Simulation summary

orthorhombic SiS2(010)/orthorhombic Sb2Se3(100) heterojunction / r2SCAN+rVV10 with HSE06 band edges / hole barrier from SiS2 into Sb2Se3: -1.50 eV / electron barrier from Sb2Se3 into SiS2: 1.03 eV
Pm-3m LaAlO3(110) on Fm-3m SrO(100) / r2SCAN+rVV10 with HSE06 band edges / hole barrier from LaAlO3 into SrO: -0.74 eV / electron barrier from SrO into LaAlO3: -0.65 eV
tetragonal ThOSe(001)/tetragonal AuBr(001) heterojunction / r2SCAN+rVV10 with HSE06 band edges / hole barrier from ThOSe into AuBr: 0.39 eV / electron barrier from AuBr into ThOSe: -0.80 eV
Pca21 PtGeSe(010) on F-43m NbRuSb(100) / r2SCAN+rVV10 with HSE06 band edges / hole barrier from PtGeSe into NbRuSb: -0.01 eV / electron barrier from NbRuSb into PtGeSe: -0.10 eV